Simulation summary

rutile germanium oxide (P4₂/mnm, tetragonal), Ga substitutional on Ge paired with a Si substitutional on Ge (Ga_Ge–Si_Ge), charge +1, spin 1, about Cs symmetry by DD-PBE0 on HSE06 geometries => integrated spin density summed over all Ga sites -0.01 electrons, integrated spin density summed over all Ge sites -0.03 electrons, integrated spin density summed over all O sites 2.05 electrons, integrated spin density summed over all Si sites -0.01 electrons
ordered Hf₀.₅Zr₀.₅O₂ (Pc, monoclinic), Ga substitutional on Hf paired with a W substitutional on Hf (Ga_Hf–W_Hf), polar orthorhombic phase, Hf and Zr in alternate (001) planes, charge 0, spin 1/2, about C1 symmetry by PBEsol on HSE06 geometries => integrated spin density summed over all Ga sites 0.00 electrons, integrated spin density summed over all Hf sites 0.01 electrons, integrated spin density summed over all O sites 0.24 electrons, integrated spin density summed over all W sites 0.68 electrons, integrated spin density summed over all Zr sites 0.06 electrons